Simulation summary

At the r²SCAN level, Te substituting for Sc in scheelite-type ScVO4 in I41/a (1 in 10) shows a net spin magnetisation per cell of 1 μ_B and a largest local magnetic moment (spin contribution) of 0.161 μ_B.
According to PBEsol, Ag at the Ir position (AgIr) in Sr4IrO6 in No. 167 (1 out of 4) has a net spin magnetisation per cell of 6 μ_B and a largest local magnetic moment (spin contribution) of 0.693 μ_B.
At the r²SCAN level, Rh2Ni3 in No. 166 (remark: doubtful) shows a formation energy per atom of 0.04 eV/atom.
According to MACE-MPA-0 (machine-learned potential), the (001) surface of Sr4CaO5 in No. 87 (10.1 Å thick layer) has a specific surface energy of 0.53 J/m^2.
At the r²SCAN+D3(BJ) level, a 2D slab of W2Mo3S10 in No. 8 (1 ML) shows a CBM depth below vacuum of 4.24 eV.
At the LDA level, the (110) surface of BiNbO4 (bismuth orthoniobate) in No. 36 (3.8 Å thick layer) shows an ionization energy of 7.18 eV.
According to PBEsol, neutral antisite Rh on the Hf sublattice (RhHf) in HfRhNiSn in No. 216 (vs. pure elements, 32 atoms/cell) has a defect formation energy of 2.01 eV.
At the r²SCAN level, HfTeSCl2 in No. 8 shows an effective mass of electrons of 0.46 m_e.
At the PBEsol level, KNaMoO2F4 in No. 129 shows a formation energy per atom of -2.43 eV/atom.
According to HSE06+D3(BJ), TaTe2 (tantalum(IV) telluride) in No. 160 has a N(E) within ~0.2 eV of EF of 0.729 states/eV per atom and a mean carrier speed at the Fermi energy of 3.223 10⁵ m/s.
According to PET-OMat-S (machine-learned potential), ScZrTe in No. 129 (remark: without LO-TO splitting) has a highest Γ-point phonon frequency of 249 cm-1.
At the r²SCAN level, Cs at the Ba position (CsBa) (11-fold site) in orthorhombic barium silicide (with 12.5% cesium) shows a unit cell dimension a of 9.060 angstrom, a b-axis lattice constant of 6.818 angstrom, a lattice parameter c of 11.67 angstrom, a mean distance between the dopant and its 11 nearest neighbours of 3.642 angstrom and a volumetric strain based on volume per atom of 1.868 %.
At the BEEF-vdW level, the (10-10) surface of PdAuIn2 in P-3m1 (10.9 Å film) (remark: doubtful: it includes the strain energy of another functional's geometry) shows a specific surface energy of 0.68 J/m^2.
According to HSE06, Ag at the Pt position (AgPt) (next to 12 Pt) in Ru2Pt3 in No. 166 (1 out of 21) has a N(E) within ~0.4 eV of EF of 0.786 states/eV per atom.
At the PBEsol level, YNiSn in No. 189 shows a formation energy per atom of -0.74 eV/atom.
According to r²SCAN, the (010) surface of Ba3Ag2Sn2 in C2/m (9.9 Å film) has a workfunction of 2.61 eV.
According to HSE06, the (110) surface of IrRhZnAl in F-43m (8.4 Å film) has a theoretical electronic band gap of 0.00 eV.
At the PBEsol+D3(BJ) level, Cu2AlGaSeTe3 in Cm (remark: doubtful: it includes the strain energy of another functional's geometry) shows an energy relative to the composition-weighted average of Cu2Ga2SeTe3 and Cu2Al2SeTe3 in their Cm forms of -1.554 meV per atom.
According to HISS, Hf2NbCN2 in No. 107 has a N(E) within ~0.4 eV of EF of 0.257 states/eV per atom.
According to PET-OMAD-S (machine-learned potential), AgCu3 in P4/nmm has a bulk modulus of 141 GPa.
At the HSE06+D3 level, a 2D slab of Mo2SSe2Te in No. 8 (1 ML) shows a cleavage energy Ecl of 0.32 J/m^2.
According to optB86b-vdW, In substituting for Al (site 3 of 3) in Co5NiAl6 in P2/m (1 in 18) has a N(E) within ~0.4 eV of EF of 0.557 states/eV per atom.
At the optB88-vdW level, the (100) surface of Ca3Ir4Sn4 in No. 217 (8.0 Å thick layer) (remark: doubtful: it includes the strain energy of another functional's geometry) shows a specific surface energy of 1.28 J/m^2.
At the PBEsol level, a neutral Ti vacancy in CsTiTe2 in C2/c (32-atom cell) shows a theoretical energy separation between the highest filled and lowest empty states of 0.093 eV.